Computed values

crystal; symmetry; case; theory; remark; result
LiCr4Tc(CO)20(C2HNF2)3(CN)F2; P1; -; r2SCAN+rVV10; -; V/N 13 Å³/atom
B1 Be3 Cu2; No. 166; -; DFT (PBEsol); -; formation enthalpy 0.0 eV/atom
Br4 Cl2 Na2 Th1; No. 136; -; r2SCAN+rVV10; -; formation enthalpy -2.0 eV/atom
B5 Ir3 Pt2 Ru2 (0001); No. 156; slab: large; RPBE; -; "ΔE_OH* (RPBE) 0.27 eV; ΔE_OOH* (RPBE) 3.55 eV; difference in adsorption energies ΔΔE_ads(OH − OOH) at the RPBE level -3.29 eV"
Li13Pd10H13; Pmmm; -; DFT (r2SCAN); -; "density ρ 5.21 g/cm^3; formation energy with respect to competing phases 40 meV/atom; cohesion energy 2.95 eV/atom; DOS at the Fermi level 0.12 per eV per atom"
NiRh2Bi6; Pnnm; (110) surface, no spin; DFT (r2SCAN); -; surface formation energy 0.8 J m⁻²
YbB4; P4/mbm; -; DFT (r2SCAN); the magnetic order is undecided; "maximum on-site magnetic moment 0.26 μB; volume magnetization μ0M 0.00 T; absolute value of the spin polarization at EF 0.00 %; min(E_non-FM) − EFM -2 meV per magnetic atom"
Ni1 Sc1; No. 63; -; DFT (r2SCAN); -; magnetic moment 0.0 μ_B/atom
Nb2Se3S3; P-1; -; DFT (r2SCAN); -; "shear modulus μ 18 GPa; Young modulus 45 GPa"
Al2 Dy5 Pt2 Y3; No. 216; -; DFT (r2SCAN); -; "shear modulus μ 31 GPa; Young modulus 80 GPa"
MoSi2-type Au2Al; -; -; DFT (r2SCAN); -; "density ρ 14.22 g/cm^3; formation energy with respect to competing phases 18 meV/atom; cohesion energy 3.79 eV/atom; DOS at the Fermi level 0.22 per eV per atom"
Al2 Ge3 Se2; No. 166; -; G₀W₀@r2SCAN (with r2SCAN's spin-orbit coupling added); -; "theoretical lowest direct energy gap at the G0W0 level including spin–orbit interaction 1.28 eV; theoretical direct QP gap minus fundamental QP gap (G_0W_0, SOC included) 0.11 eV"
NbS3-I (001); -; against: TiO2; band alignment (HSE06, as a correction to r2SCAN+rVV10); -; "HSE06 conduction band offset at the most stable surface relative to rutile TiO2 0.68 eV; hole barrier height from rutile TiO2 (HSE06) -2.97 eV; HSE06 minimum band offset relative to rutile TiO2 -2.97 eV"
Ba4 Bi1 Pt2; No. 122; -; r2SCAN+rVV10; -; "density ρ 7.68 g/cm^3; formation energy with respect to competing phases 91 meV/atom; cohesion energy 4.24 eV/atom; DOS at the Fermi level 0.76 per eV per atom"
Ba1 Ge1 Na2 Te4; No. 121; -; PBEsol, with faces that a learned potential relaxed and DFT didn't; -; E_f (5 nm NP, from slabs relaxed by MLIP, not DFT) -0.696 eV/atom
Cu3 Ir8 Si8 Ta5 Ti3; No. 38; -; DFT (r2SCAN); -; "shear modulus μ 68 GPa; Young modulus 184 GPa"